| compound | space group | method | result |
|---|---|---|---|
| orthorhombic ordered W0.0625Mo0.9375 | Cmmm | r2SCAN | Fermi-level density of states g(EF) in the presence of SOC 0.53 per eV per atom |
| monoclinic Au2ZrTe3 | C2/m | r2SCAN+rVV10 | elastic constant C46 1.1 GPa |
| Li2PbGeBr6 | R3 | HSE06 | theoretical smallest direct band-gap energy Eg,dir 3.79 eV; theoretical band gap with SOC 3.08 eV; theoretical Eg^dir (with SOC) 3.11 eV |
| tetragonal SrPtZn6 | P4/mmm | r2SCAN | Fermi-level density of states g(EF) in the presence of SOC 0.46 per eV per atom |